First-principles data

In3AlP4 (P-43m), elements: metals / HSE06 / lowest energy change on exchanging the positions of two dissimilar atoms -0.02 eV